Computed values

1. La substituting for Hf at a (011)-oriented head-to-tail 90° domain wall in ferroelectric orthorhombic Hf0.5Zr0.5O2 (Pca21), a twin that exchanges b and c, by the operation (a,c,b), cations ordered in planes that alternate along a, charge -1, defect at (0, 0, 0) of the non-polar parent's cell, one defect per 75 Å² of wall: PBEsol on r²SCAN+rVV10 geometries (remark: not checked against measurements; the periodic cell distorts the wall's potential step; the wall slides freely from some places; uncorrected for its images' field, which can attract the wall) Eb to the domain wall (positive if attractive) 0.169 eV
2. La_Hf + V_O complex at the (100)-plane 180° domain wall in Pca2₁ orthorhombic HfO2, tetragonal mode unflipped at the wall, zero polar-layer shift, total defect charge +1, sites (0, 0, 0) and (0.25, -0.25, -0.25) of the nonpolar prototype cell, 3-fold O site, areal pair density 1/(51 Å²): PBEsol on r²SCAN+rVV10 geometries (remark: not checked against measurements; the wall slides freely from some places; the fixed cell favours places midway through a step; the wall is held partway through a step, so it depends on the defects' spacing; uncorrected for its images' field, which can attract the wall) Eb to the domain wall (positive if attractive) 0.159 eV
3. Mg in place of Zn paired with a vacancy of O at the 180° domain wall on (21-30) in wurtzite ZnO, an IDB* with a kink every 2½ cells, whose step moves those kinks, charge 0, defect at (0.333, 0.667, 0) and (0.333, 0.667, -0.5) of the non-polar parent's cell, one defect per 89 Å² of wall: r²SCAN on r²SCAN+rVV10 geometries (remark: not checked against measurements) Eb to the domain wall (positive if attractive) 0.101 eV, magnitude of the energy change of the defect from one domain to the other 0.458 eV
4. Mg replacing Al at the 180° (10-10) DW in wurtzite-phase AlN, IDB* boundary (zigzag), defect carrying charge -1, sheet density of one defect per 93 Å²: r²SCAN on r²SCAN+rVV10 geometries (remark: not checked against measurements; uncorrected for its images' field, which can attract the wall) Eb to the domain wall (positive if attractive) 0.078 eV, magnitude of the energy change of the defect from one domain to the other 0.000 eV
5. Gd_Hf + V_O complex at the (010)-plane 180° domain wall in Pca2₁ orthorhombic Hf0.5Zr0.5O2, with the tetragonal pattern reversed and the polar layers in register, which is locally Pbca, cations ordered in planes that alternate along c, charge +1, defect at (0, 0, 0) and (0.25, -0.25, -0.25) of the non-polar parent's cell, 3-fold O site, one defect per 53 Å² of wall: r²SCAN on r²SCAN+rVV10 geometries (remark: not checked against measurements; the defect partly reverses its neighbours; the defect changes its form as the wall passes; a layer can be half reversed, so the wall's places are only nominal; the defect's form is only metastable; uncorrected for its images' field, which can attract the wall) Eb to the domain wall (positive if attractive) -0.060 eV
6. substitutional Ce_Hf defect at the (100) 180° domain wall of Pca2_1 HfO2, tetragonal mode preserved across the wall, polar layers in registry, charge state 0, defect at (0, 0, 0) in the nonpolar parent cell, one defect per 51 Å² of wall: LDA on r²SCAN+rVV10 geometries (remark: not checked against measurements; the fixed cell favours places midway through a step) Eb to the domain wall (positive if attractive) 0.106 eV
7. Li-site Ta at the (11-20) 180° domain boundary in R3c LiNbO3, Y-type wall, q = +4, defect at (0.25, 0.25, 0.25) in the rhombohedral cell of the paraelectric parent, 82 Å² of wall per defect: LDA on r²SCAN+rVV10 geometries (remark: not checked against measurements; a deeper place may be missing; uncorrected for its images' field, which can attract the wall) Eb to the domain wall (positive if attractive) 0.060 eV
8. substitutional F_O at the 180° domain boundary on (100) in tetragonal PbTiO3, SrTiO3-clamped a and b axes, net charge +1 on the defect, crystal coordinates (0.5, 0.5, 0) in the non-polar parent cell, defect density on the wall 1 per 65 Å²: PBEsol on r²SCAN+rVV10 geometries (remark: not checked against measurements; uncorrected for its images' field, which can attract the wall) Eb to the domain wall (positive if attractive) 0.141 eV, magnitude of the energy change of the defect from one domain to the other 0.001 eV
9. substitutional W_Hf defect at the (010) 180° domain wall of Pca2_1 HfO2, tetragonal mode preserved across the wall, polar layers in registry, charge state +2, defect at (0, 0, 0) in the nonpolar parent cell, one defect per 53 Å² of wall: PBEsol on r²SCAN+rVV10 geometries (remark: not checked against measurements; uncorrected for its images' field, which can attract the wall) Eb to the domain wall (positive if attractive) 0.577 eV, magnitude of the energy change of the defect from one domain to the other 0.001 eV
10. a vacancy of O at the 180° domain wall on (100) in polar orthorhombic (Pca21) Hf0.5Zr0.5O2, with the tetragonal pattern reversed and the polar layers in register, cations ordered in planes that alternate along c, charge +2, defect at (0.25, 0.25, 0.25) of the non-polar parent's cell, 4-fold O site, one defect per 51 Å² of wall: r²SCAN+rVV10 (remark: not checked against measurements; the wall slides freely from some places; uncorrected for its images' field, which can attract the wall) Eb to the domain wall (positive if attractive) 0.310 eV
11. Lu replacing Al at the 180° (10-10) DW in wurtzite-phase AlN, IDB* boundary (zigzag), defect carrying charge 0, sheet density of one defect per 93 Å²: HSE06 on r²SCAN+rVV10 geometries (remark: not checked against measurements) Eb to the domain wall (positive if attractive) 0.043 eV, magnitude of the energy change of the defect from one domain to the other 0.000 eV
12. Sr_Hf + V_O complex at the (100)-plane 180° domain wall in Pca2₁ orthorhombic HfO2, with the tetragonal pattern reversed and the polar layers in register, charge 0, defect at (0, 0, 0) and (0.25, -0.25, 0.25) of the non-polar parent's cell, 3-fold O site, one defect per 51 Å² of wall: HSE06 on r²SCAN+rVV10 geometries (remark: not checked against measurements; the wall slides freely from some places) Eb to the domain wall (positive if attractive) 1.434 eV
13. Y_Hf + V_O complex at the (010)-plane 180° domain wall in Pca2₁ orthorhombic HfO2, tetragonal mode unflipped at the wall, zero polar-layer shift, total defect charge +1, sites (0, 0, 0) and (-0.25, -0.25, 0.25) of the nonpolar prototype cell, 3-fold O site, areal pair density 1/(53 Å²): LDA on r²SCAN+rVV10 geometries (remark: not checked against measurements; the wall slides freely from some places; uncorrected for its images' field, which can attract the wall) Eb to the domain wall (positive if attractive) 1.329 eV
14. substitutional N_O defect at the (010) 180° domain wall of Pca2_1 HfO2, with the tetragonal pattern kept and the polar layers in register, at -1% biaxial strain across the polar axis, charge -1, defect at (0.25, 0.75, 0.25) of the non-polar parent's cell, 3-fold O site, one defect per 53 Å² of wall: LDA on r²SCAN+rVV10 geometries (remark: not checked against measurements; the wall slides freely from some places; the wall is held partway through a step, so it depends on the defects' spacing; uncorrected for its images' field, which can attract the wall) Eb to the domain wall (positive if attractive) 0.399 eV
15. V_O at the 180° domain wall parallel to (110) in the polar orthorhombic Pca2₁ phase of HfO2, with the tetragonal pattern reversed and the polar layers in register, charge +2, defect at (0.25, 0.75, 0.25) of the non-polar parent's cell, 3-fold O site, one defect per 73 Å² of wall: PBEsol on r²SCAN+rVV10 geometries (remark: not checked against measurements; uncorrected for its images' field, which can attract the wall) Eb to the domain wall (positive if attractive) 0.865 eV, magnitude of the energy change of the defect from one domain to the other 0.000 eV
16. La in place of Zr paired with a vacancy of O at the 180° domain wall on (010) in polar orthorhombic (Pca21) ZrO2, with the tetragonal pattern reversed and the polar layers in register, which is locally Pbca, charge +1, defect at (0, 0, 0) and (0.25, -0.25, 0.25) of the non-polar parent's cell, 3-fold O site, one defect per 54 Å² of wall: LDA on r²SCAN+rVV10 geometries (remark: not checked against measurements; the defect's form is only metastable; uncorrected for its images' field, which can attract the wall) Eb to the domain wall (positive if attractive) 0.061 eV, magnitude of the energy change of the defect from one domain to the other 0.001 eV
17. Sr in place of Hf at the 180° domain wall on (010) in polar orthorhombic (Pca21) Hf0.5Zr0.5O2, with the tetragonal pattern reversed and the polar layers in register, which is locally Pbca, cations ordered in planes that alternate along c, charge -2, defect at (0, 0, 0) of the non-polar parent's cell, one defect per 53 Å² of wall: r²SCAN on r²SCAN+rVV10 geometries (remark: not checked against measurements; uncorrected for its images' field, which can attract the wall) Eb to the domain wall (positive if attractive) 0.107 eV, magnitude of the energy change of the defect from one domain to the other 0.000 eV
18. Y_Hf + V_O complex at the (010)-plane 180° domain wall in Pca2₁ orthorhombic Hf0.5Zr0.5O2, tetragonal pattern preserved, polar layers aligned, layered cation ordering along c, charge state +1, defect at (0, 0, 0) and (0.25, -0.25, 0.25) in the nonpolar parent cell, 3-fold coordinated O site, one defect per 53 Å² of wall area: r²SCAN on r²SCAN+rVV10 geometries (remark: not checked against measurements; the wall slides freely from some places; the wall is held partway through a step, so it depends on the defects' spacing; uncorrected for its images' field, which can attract the wall) Eb to the domain wall (positive if attractive) 0.419 eV
19. scandium replacing gallium paired with a vacancy of nitrogen at the 180-degree domain wall on (21-30) in wurtzite GaN, IDB* wall with one kink per 2.5 unit cells, moving by kink propagation, q = +1, defect sites (0.333, 0.667, 0) and (0.333, 0.667, -0.5) in the non-polar parent cell, wall area per defect 87 Å²: LDA on r²SCAN+rVV10 geometries (remark: not checked against measurements; uncorrected for its images' field, which can attract the wall) Eb to the domain wall (positive if attractive) 0.432 eV, magnitude of the energy change of the defect from one domain to the other 0.056 eV
20. F in place of O at the 180° domain wall on (100) in polar orthorhombic (Pca21) HfO2, with the tetragonal pattern reversed and the polar layers in register, charge +1, defect at (0.25, 0.75, 0.25) of the non-polar parent's cell, 3-fold O site, one defect per 51 Å² of wall: PBEsol on r²SCAN+rVV10 geometries (remark: not checked against measurements; the wall slides freely from some places; uncorrected for its images' field, which can attract the wall) Eb to the domain wall (positive if attractive) 0.280 eV
21. Hf in place of Ti at the 180° domain wall on (100) in tetragonal BaTiO3, with a and b clamped to SrTiO3, charge 0, defect at (0.5, 0.5, 0.5) of the non-polar parent's cell, one defect per 65 Å² of wall: PBEsol on r²SCAN+rVV10 geometries (remark: not checked against measurements) Eb to the domain wall (positive if attractive) 0.025 eV, magnitude of the energy change of the defect from one domain to the other 0.000 eV
22. Cr replacing Ga at the 180° (10-10) DW in wurtzite-phase GaN, IDB* boundary (zigzag), defect carrying charge 0, sheet density of one defect per 99 Å²: r²SCAN+rVV10 (remark: not checked against measurements) Eb to the domain wall (positive if attractive) 0.266 eV, magnitude of the energy change of the defect from one domain to the other 0.000 eV
23. substitutional N_O at the 180° domain boundary on (100) in tetragonal BaTiO3, SrTiO3-clamped a and b axes, net charge -1 on the defect, crystal coordinates (0.5, 0.5, 0) in the non-polar parent cell, defect density on the wall 1 per 65 Å²: HSE06 on r²SCAN+rVV10 geometries (remark: not checked against measurements; uncorrected for its images' field, which can attract the wall) Eb to the domain wall (positive if attractive) 0.006 eV, magnitude of the energy change of the defect from one domain to the other 0.001 eV
24. In replacing Al at the 180° (21-30) DW in wurtzite-phase AlN, stepped IDB* (a kink each 2½ cells), propagating through movement of those kinks, net defect charge 0, one defect in each 82 Å² of wall: LDA on r²SCAN+rVV10 geometries (remark: not checked against measurements) Eb to the domain wall (positive if attractive) 0.015 eV, magnitude of the energy change of the defect from one domain to the other 0.000 eV